Simulation summary

According to r²SCAN+D3(BJ), VWMo2S6Se2 (P1) has a formation energy per atom of -0.96 eV per atom.
According to r2SCAN, ordered Hf₀.₅Ti₁.₅GaN (#156) has a formation energy per atom of -1.28 eV per atom.
According to LDA, TaWAl2 (Pm) has a formation energy per atom of -0.14 eV per atom.
According to SevenNet-0 (machine-learned potential), ordered Sr₀.₅Ca₀.₅AuSn (#164) has a formation energy per atom of -0.73 eV per atom.
According to r2SCAN, ordered CdS₀.₅Se₀.₅ (#31) has a formation energy per atom of -0.79 eV per atom.
At the MACE-MPA-0 (machine-learned potential) level, Li₂TlAlSe₂S₂ (#5) shows a formation energy per atom of -0.91 eV per atom.
At the optB88-vdW level, LiZn₂AlSe₄ (#82) shows a formation energy per atom of -0.95 eV per atom.
At the MACE-MPA-0 (machine-learned potential) level, AgCuAl₃ (#107) shows a formation energy per atom of -0.07 eV per atom.
At the PET-MAD-S 1.6 (machine-learned potential) level, ordered In₀.₂₅Ga₀.₇₅As₀.₂₅Sb₀.₇₅ (#6) shows a formation energy per atom of -0.25 eV per atom.
According to r2SCAN, Ta₆CN₅ (#187) has a formation energy per atom of -1.18 eV per atom.
At the PBEsol level, ordered Sc₀.₆Ga₀.₂Al₀.₂N (#160) shows a formation energy per atom of -1.36 eV per atom.
According to PBEsol, TaAlCu₄ (#216) has a formation energy per atom of 0.04 eV per atom.
At the MACE-MPA-0+D3(BJ) (machine-learned potential) level, ScAs₃Se₄Te₂ (#8) shows a formation energy per atom of -0.44 eV per atom.
According to RPA@r²SCAN, CoGeSi (#216) has a formation energy per atom of -0.12 eV per atom.
According to HSE06, Ti₂Zn₂NiCuAl₂ (#115) has a formation energy per atom of -0.29 eV per atom.
According to PBEsol, CsAu (#63) has a formation energy per atom of -0.22 eV per atom.
According to r2SCAN, Pd₂AuCu (#123) has a formation energy per atom of -0.11 eV per atom.
According to r2SCAN, Ba₂TiPtO₆ (#225) has a formation energy per atom of -2.56 eV per atom.
At the BEEF-vdW level, W₄C₃ (#160) (remark: doubtful: it includes the strain energy of another functional's geometry) shows a formation energy per atom of 0.14 eV per atom.
According to MS1, As2Te2Se (P21/m) has a formation energy per atom of 0.02 eV per atom.
At the r²SCAN+rVV10 level, La₂Cu₂Zn (#71) shows a formation energy per atom of -0.21 eV per atom.
At the OFR2 level, HfPdZn₄ (#191) (remark: doubtful: it includes the strain energy of another functional's geometry) shows a formation energy per atom of -0.32 eV per atom.
According to PET-MAD-S 1.6 (machine-learned potential), ordered MgGe₀.₅Si₀.₅As₂ (#121) has a formation energy per atom of -0.32 eV per atom.
At the r2SCAN level, Mg₆Se₄TeS (#8) shows a formation energy per atom of -1.41 eV per atom.
According to SOGGA, CaCuSi₂ (#194) has a formation energy per atom of -0.33 eV per atom.
At the rSCAN level, ScCuSSe (#156) (remark: doubtful: it includes the strain energy of another functional's geometry) shows a formation energy per atom of -1.39 eV per atom.
According to WC, LiNbO3-type TiFeO₃ (remark: doubtful: it includes the strain energy of another functional's geometry) has a formation energy per atom of -2.44 eV per atom. Experimentally, TiFeO3 (R-3) has a formation enthalpy of -1246.4 kJ/mol (298 K).
At the BEEF-vdW level, In4NAs2Sb (P3m1) shows a formation energy per atom of 0.10 eV per atom.
According to vdW-DF-cx, Tl₂At₃ (#141) (remark: doubtful: it includes the strain energy of another functional's geometry) has a formation energy per atom of -0.55 eV per atom.
According to AM05, Rb₂ZrCl₄Br₂ (#139) (remark: doubtful: it includes the strain energy of another functional's geometry) has a formation energy per atom of -1.83 eV per atom.
At the HSE06 level, YScAg₄ (#12) shows a formation energy per atom of -0.32 eV per atom.
According to LDA, Sr₃MgO (#221) has a formation energy per atom of -1.23 eV per atom.